Compound & Symmetry & Functional & Remark & Magnetic moment per atom [μB/atom] \\
\hline
RbSbO$_{2}$ & C2/c & r²SCAN+rVV10 & - & 0.00 \\
SnBaNa$_{2}$Te$_{4}$ & I-42m & r²SCAN+rVV10 & - & 0.00 \\
ZnTl$_{2}$I$_{4}$ & P2$_{1}$/m & r²SCAN+rVV10 & - & 0.00 \\
Si$_{4}$BC$_{4}$P & R3m & DFT-r2SCAN & - & 0.00 \\
CoFeCeGe$_{2}$ & I-4m2 & DFT-r2SCAN & - & 0.00 \\
K3PO4 & Pnma & DFT-r2SCAN & - & 0.00 \\
PbBrF & P4/nmm & r²SCAN+rVV10 & - & 0.00 \\
Lu2MgNiCd & P4mm & DFT-r2SCAN & - & 0.00 \\
B1 HfC & - & DFT-r2SCAN & - & 0.00 \\
SmNiBi2 & I4/mmm & DFT-r2SCAN & 4f moments left out & 0.00 \\
CrZnO$_{4}$ & Cmcm & DFT-r2SCAN & - & 0.00 \\
ZrPuSb & I4/mmm & r²SCAN+rVV10 & - & 2.08 \\